monoclinic hafnia, complex of a hydrogen interstitial defect and a scandium dopant on a hafnium site, spin state with total moment 1 μB for defect charge -1 and 0 μB for defect charge -2 | HSE06 (remark: one charge is never the lowest (negative U); the pair isn't bound at some charges; one vibration describes it poorly; the host also self-traps holes; such barriers missed their lab check, and real ones can be far lower) | classical barrier for hole capture at charge state -2 (configuration-coordinate diagram): 0.74 eV
β-silicon nitride [P6<sub>3</sub>/m], chromium dopant on a silicon site, spin state with total moment 3 μB for defect charge -1 and 4 μB for defect charge -2 | HSE06 (remark: such barriers missed their lab check, and real ones can be far lower) | ΔE<sub>b</sub> for electron capture, q = -1 (classical, from potential energy curves along the configuration coordinate): 0.28 eV | Marcus-theory energy barrier to electron capture, initial charge -1: 0.24 eV